Calculated properties

Task: estimate the PBE result for AlB5N6 in P31m.
Answer: lattice parameter along the a axis 4.615 Å, c 4.328 Å, density ρ 3.434 g/cm^3 and nearest-neighbor distance averaged over all atoms 1.596 Å